When 1,2,4-triazole adsorbed on bare Co(0001) (adsorbed without dissociation, 1.19/nm²) is calculated with r2SCAN+rVV10, the deformation energy of the surface is 0.13 eV, the deformation energy of the adsorbate is 0.03 eV, the interaction energy of the deformed adsorbate and surface is -1.34 eV and the nonlocal dispersion term of the adsorption energy is -0.32 eV.
When Rh(111) + 16.1 H/nm² (adsorbed on the bare surface) (lateral cell area of 0.75 nm²) is calculated with r2SCAN+rVV10 (remark: r2SCAN+rVV10's magnetism here may be an artefact), the mean Bader charge (added H bonded to 3 Rh, in an fcc hollow) is -0.15 e and the mean H-Rh bond length (added H bonded to 3 Rh, in an fcc hollow) is 1.827 Å.
We ran rev-vdW-DF2 on the reaction SiH2(CH3)2* → SiH(CH3)2* + H* on Ru(0001) (remark: this method missed its lab check; it probably has a faster way to split; no saddle was found on the path; a reactant or product has no intact minimum) and found that its energy of the proposed path's top relative to the gas-phase reactant is -2.52 eV.
We ran r2SCAN ΔSCF on r2SCAN+rVV10 geometries on an O atom (in HO2; bonded to H and O, and to Zr of the surface; donating an H bond to O) of reacted H2O2 (split into HO2 (on Zr) and H (on O)) on hydroxylated monoclinic ZrO2(-111), with 4.5 bridging OH per nm² (coverage 0.75 per nm²) (remark: its lab check passed, but had no case like this; other products may be lower; less sure, as electrons probably drifted into a level that the hole pulls down) and found that its core-level O 1s binding energy (from the vacuum level of the adsorbate-free surface, calibrated to one measured line) is 538.01 eV, its core-level O 1s binding-energy shift (relative to the substrate's own line) is 3.34 eV and its final-state (screening) part of the O 1s shift (relative to the substrate's own line) is 0.70 eV.
When the gas-phase reaction MoCp(CO)2(NO) → MoCp(CO)2 + NO is calculated with a collision-limit estimate on ωB97M-V//PBE0-D3(BJ) (remark: not checked against measurements; unsure, as CCSD(T) disagrees; a ground state's spin is unsure), the log10 of an upper bound on the high-pressure rate constant in s⁻¹ (200 °C) is -14.3, the log10 of an upper bound on the high-pressure rate constant in s⁻¹ (300 °C) is -8.5 and the log10 of an upper bound on the high-pressure rate constant in s⁻¹ (400 °C) is -4.4.
We ran transition-state theory on rev-vdW-DF2//r2SCAN+rVV10 on the reaction PCl3 → PCl2* + Cl* (opening one of the surface's Si-Si bonds) on Si(110) slab with one H adsorbed on each Si atom of the top layer (1.25 nm² periodic slab, gas held at 10 Pa) (remark: this method missed its lab check on sticking probabilities; with estimated vibrations) and found that its log10 of the rate constant of the reaction from the adsorbed state in s⁻¹ (250 °C) is -7.6.
We ran r²SCAN on an In atom (bonded to 5 O; 3.68 Å from the defect) at an O vacancy (charge 0; the missing O was bonded to 3 In; nearest metals In at 1.7 Å, In at 1.9 Å, In at 2.0 Å, Zn at 3.1 Å and Zn at 3.4 Å) in amorphous InGaZnO4 of low density (4.75 g/cm³) (remark: such values missed their lab check, which had only other elements; a learned potential made the glass) and found that its quadrupole coupling C_Q of ¹¹⁵In is 404 MHz and its field-gradient asymmetry η is 0.51.
When electron-impact ion-pair formation from gas-phase CF₃SH giving rearranged CF₃S⁺ and H⁻ (parent molecule: trifluoromethanethiol) is calculated with B2GP-PLYP-D3(BJ)//ωB97X-D3(BJ) (remark: not checked against measurements), the thermochemical threshold energy at 0 K is 12.65 eV.
When SiCl on Si-terminated tetragonal MoSi₂(112) with 4.8 preadsorbed Si atoms/nm² (simulation cell of 1.24 nm² in the surface plane) is calculated with optB88-vdW//rev-vdW-DF2 (remark: the same calculation in rev-vdW-DF2 missed its lab check on clean surfaces), the formation energy (against SiH4(g), HCl(g) and H2(g)) is -1.47 eV.
When an N atom (bonded to 2 C and Si; one of 3 alike) of intact adsorbed SiH(NMe2)3 on clean Cu(111) surface (θ = 1.14 nm⁻²) is calculated with r2SCAN+rVV10, the bond length N-C is 1.45 Å, the bond length N-Si is 1.70 Å and the height above the adsorbate-free surface's top heavy atom is 3.8 Å.
When a single water molecule incorporated molecularly or as two hydroxyl groups in amorphous indium gallium zinc oxide (In:Ga:Zn = 3:1:2) (charge 0, as two hydroxyls, with O bonded to Ga at 2.10 Å, In at 2.31 Å, In at 2.42 Å, and O bonded to Ga at 1.93 Å, In at 2.12 Å, Zn at 2.40 Å) is calculated with r²SCAN (remark: a learned potential made the glass), the highest harmonic wavenumber of the defect's atoms, with the host held is 3601 cm-1 and the mean Bader charge of that O is -1.29 e.
When Br replacing As in zinc-blende GaAs (charge +2) is calculated with PBEsol, the on-site force constant of Br (in any direction) is 2.6 eV/Å².
We ran r²SCAN on the 17 O atoms (those within 4 Å of the defect) at an O vacancy holding one H (charge -1; as H on metal; the missing O was bonded to 1 In, 1 Ga and 2 Zn; nearest metals Zn at 1.6 Å, In at 2.0 Å, In at 2.2 Å, Zn at 2.3 Å and Ga at 3.0 Å) in amorphous indium gallium zinc oxide with an atomic ratio of In:Ga:Zn = 4:2:3 (remark: not checked against measurements; a learned potential made the glass; it may ionize in a larger cell; metals trap two of the electrons, and in HSE06 such forms are almost never as stable as charge +1; without the cell's charged background, about 0.2 eV higher per unit of positive charge) and found that its mean initial-state O 1s binding-energy shift (relative to the same atoms without the defect) is -0.11 eV.
When off-center F on the Al site in Al₃Ti (I4/mmm, no. 139) (4d Wyckoff site of Al, TiAl3 structure type, Pearson symbol tI8) is calculated with r²SCAN, the relaxation volume (256-site supercell) is 2.7 Å³, the distance from the defect atom to the nearest Al atom is 1.83 Å and the displacement of the F defect atom from the center of its site is 1.07 Å.
We ran RPBE on zirconium at the cobalt position (Zr_Co) in B20 CoSi (remark: not checked against measurements) and found that its lowest principal value of the elastic dipole (positive if it expands the crystal) is 21.0 eV, its middle principal value of the elastic dipole (positive if it expands the crystal) is 21.0 eV and its highest principal value of the elastic dipole (positive if it expands the crystal) is 27.6 eV.
We ran ωB97M-V//ωB97X-D3(BJ) on the gas-phase dissociation CoCl2(py) → CoCl(py) + Cl (py: pyridine) (remark: not checked against measurements) and found that its bond dissociation energy at 0 K is 3.77 eV.
We ran LDA on polar orthorhombic (Pca21) Hf0.5Zr0.5O2 with Y on 3.12% of the cation sites, Ga on 3.12% of the cation sites and compensating vacancies on 1.56% of the O sites (stress-free, one quasi-random Hf15Zr15YGaO63 cell, uniform polarization reversal through the tetragonal structure) (remark: not checked against measurements) and found that its energy of the reversed state relative to the start, with the dopants left in place is 23.6 meV per formula unit and its spontaneous polarization (half the charge switched along c) is 49.9 μC/cm².
When gaseous SbOF⁺ (doublet, cation of: fluorooxoantimony) is calculated with ωB97X-D3(BJ), the Hirshfeld charge on the Sb atom is 1.19 e, the Hirshfeld charge on the O atom is -0.05 e, the Hirshfeld charge on the F atom is -0.14 e, the Hirshfeld spin population on the Sb atom is 0.01, the Hirshfeld spin population on the O atom is 0.96 and the Hirshfeld spin population on the F atom is 0.03.
When gaseous GaCl3(NHMe2)⁻ (doublet, anion of: trichloro(dimethylamine)gallium) is calculated with ωB97X-D3(BJ), the highest Hirshfeld spin population on one Cl atom is 0.16 and the Hirshfeld spin population on the dimethylamine ligand is 0.03.
When o-HfO₂ (Pca2₁, polar) ((001) film, +3% biaxial strain, homogeneous switching via the tetragonal phase) is calculated with r2SCAN+rVV10 (remark: not checked against measurements; the tetragonal structure is no minimum here, so the path may pass by others), the spontaneous polarization (half the charge switched along c) is 41.3 μC/cm².
When an O atom (bonded to 4 In at 2.07 to 2.33 Å) in amorphous ternary oxide containing indium and zinc in a mole ratio of 5 to 1 (melt-quench model no. 2, without defects) is calculated with r2SCAN with semicore states (remark: such values missed their lab check; a learned potential made the glass), the quadrupole coupling C_Q of ¹⁷O is 3.10 MHz.
We ran ωB97M-V//ωB97X-D3(BJ) on dissociative electron capture by Sb(NH₂) in the gas phase to form Sb⁻ and NH₂ (remark: not checked against measurements; a ground state's spin is unsure) and found that its thermochemical threshold energy at 0 K is 1.32 eV.
We ran CCSD(T)//PBE0-D3(BJ) on the gas-phase reaction SiMe3(NMe2) → SiHMe3 + MeN=CH2 (remark: not checked against measurements) and found that its reaction enthalpy at 298 K is 144.8 kJ/mol.
When dissociative electron ionisation of an isolated AcOH molecule into HOCO⁺, neutral CH₃ and 2 outgoing electrons (parent molecule: acetic acid) is calculated with PBE0-D3(BJ)//ωB97X-D3(BJ), the thermochemical threshold energy at 0 K is 12.08 eV.